DFT results

PBEsol predicts that C1 Li1 N1 S1 (P6$_{3}$mc) has a hole effective mass (harmonic mean over directions) of 1.584 m_e, a VRH shear modulus G of 4.99 GPa, a Young's modulus (Voigt–Reuss–Hill average) of 13.59 GPa, a second-order elastic constant C$_{11}$ of 16.93 GPa and a second-order elastic constant C$_{12}$ of 11.36 GPa. PBE predicts that GaNbO4 (Cmmm) has a hole effective mass (harmonic mean over directions) of 1.760 m_e. GLLB-SC predicts that Hg3 Pb1 Se2 Te2 (Cm) has a hole effective mass (harmonic mean over directions) of 0.761 m_e. LAK gives Mg1 O5 Sn2 (Cmcm) (remark: doubtful) a hole effective mass (harmonic mean over directions) of 1.529 m_e. PBEsol gives Mg1 O3 Zn2 (P3m1) (remark: doubtful) a hole effective mass (harmonic mean over directions) of 0.611 m_e. LDA predicts that ordered W$_{0.25}$Mo$_{0.75}$O$_{2}$ (P$\bar{6}$m2) has a hole effective mass (harmonic mean over directions) of 0.523 m_e. LAK gives Hf2 O8 Si1 Ti1 (I$\bar{4}$m2) a hole effective mass (harmonic mean over directions) of 4.658 m_e. rVV10 gives Sn4Ge4Te9S3 (P1) (remark: doubtful: the gap is so narrow that the bands may be inverted) a hole effective mass (harmonic mean over directions) of 0.666 m_e. PBE gives monoclinic hafnium oxide (-2% (001) biaxial strain) (remark: doubtful) a hole effective mass (harmonic mean over directions) of 3.008 m_e and a strain-induced change in total energy of 12.41 meV atom⁻¹. r2SCAN predicts that pyrochlore lanthanum dititanate (Fd$\bar{3}$m) (+2% (001) biaxial strain) has a hole effective mass (harmonic mean over directions) of 0.671 m_e, a strain-induced change in total energy of 9.614 meV atom⁻¹ and an average in-plane normal stress (+ tensile, − compressive) of 6.080 GPa. PBEsol gives In1 O3 Sc1 (P6$_{3}$/mmc) (+0.75% (0001) biaxial strain) (remark: doubtful) a hole effective mass (harmonic mean over directions) of 0.670 m_e. PBE predicts that Ba1 Ca1 O6 P1 Y1 (F$\bar{4}$3m) (remark: doubtful) has a hole effective mass (harmonic mean over directions) of 1.401 m_e. optB88-vdW gives GeSi5N8 (I-4) (+1.5% biaxial strain in the (100) plane) (remark: doubtful) a hole effective mass (harmonic mean over directions) of 1.394 m_e. r2SCAN gives WSeS (tungsten sulfoselenide) (P$\bar{3}$m1) a hole effective mass (harmonic mean over directions) of 0.683 m_e. PBE+D3(BJ) predicts that ZrCl4 (P2/c) (-3% uniaxial strain along [100]) (remark: doubtful) has a hole effective mass (harmonic mean over directions) of 1.901 m_e. PBEsol gives HfTi2SiO8 (Pmmm) (at 5 GPa) a hole effective mass (harmonic mean over directions) of 2.202 m_e. LDA gives GeBr4 (P-43m) (remark: doubtful) a hole effective mass (harmonic mean over directions) of 2.278 m_e. PBE+D4 predicts that Ba2Al4AsP3 (P21) (-1% uniaxial strain along [100]) has a hole effective mass (harmonic mean over directions) of 0.644 m_e, a strain-induced change in total energy of 0.461 meV atom⁻¹ and a uniaxial normal stress (compression negative) of -0.605 GPa. LDA gives Al6P5As (C222) a hole effective mass (harmonic mean over directions) of 0.319 m_e. PBE gives BeCd2HgTe4 (Pm) (+1.5% biaxial strain in the (010) plane) a hole effective mass (harmonic mean over directions) of 0.128 m_e, a strain-induced change in total energy of 3.107 meV atom⁻¹ and an average in-plane normal stress (+ tensile, − compressive) of 1.074 GPa. LDA gives ordered ZnS$_{0.5}$Te$_{0.5}$ (P3m1) ([1$\bar{1}$00]–[11$\bar{2}$0] shear strain: +2.25%) a hole effective mass (harmonic mean over directions) of 0.220 m_e, a strain-induced change in total energy of 0.940 meV atom⁻¹ and a shear stress σ$_{s}$ of 0.574 GPa. PBE+D3 predicts that C1 O8 Si3 (C2) has a hole effective mass (harmonic mean over directions) of 2.170 m_e. PBE+D3(BJ) predicts that MgCdZnO3 (P3m1) (remark: doubtful) has a hole effective mass (harmonic mean over directions) of 1.174 m_e. PBEsol predicts that ZnIn$_{2}$S$_{4}$ (zinc indium sulfide) (Aem2) (remark: doubtful) has a hole effective mass (harmonic mean over directions) of 0.397 m_e. PBE+D3(BJ) gives Al2 O6 Si1 Zn1 (P$\bar{3}$m1) (at a pressure of 3 GPa) a hole effective mass (harmonic mean over directions) of 1.368 m_e. PBEsol+U predicts that Cu2 Ga1 O4 Sc1 (P$\bar{3}$m1) (remark: doubtful) has a hole effective mass (harmonic mean over directions) of 3.266 m_e. PW91 predicts that ScGaAl2N4 (Cm) has a hole effective mass (harmonic mean over directions) of 2.206 m_e. PBEsol gives La2In2N3F3 (Pm) a hole effective mass (harmonic mean over directions) of 2.604 m_e. PBE predicts that Mg1 O6 Zn5 (R3) (+2% equibiaxial strain in (0001), other strain components zero) has a hole effective mass (harmonic mean over directions) of 0.594 m_e. LDA predicts that Li1 Te2 Y1 (R$\bar{3}$m) has a hole effective mass (harmonic mean over directions) of 0.410 m_e, a VRH shear modulus G of 24.68 GPa, a Young's modulus (Voigt–Reuss–Hill average) of 61.38 GPa, a second-order elastic constant C$_{11}$ of 81.38 GPa and a second-order elastic constant C$_{12}$ of 22.20 GPa. PBEsol predicts that Hf1 O12 Pb4 Sn2 Zr1 (Amm2) (-1% (100) biaxial strain) has a hole effective mass (harmonic mean over directions) of 0.652 m_e, a strain-induced change in total energy of 2.538 meV atom⁻¹ and an average in-plane normal stress (+ tensile, − compressive) of -2.972 GPa. PBEsol gives In$_{2}$O$_{3}$ (indium oxide) (R$\bar{3}$) ([0001]–[11$\bar{2}$0] shear strain: +5.4%) (remark: doubtful) a hole effective mass (harmonic mean over directions) of 1.909 m_e.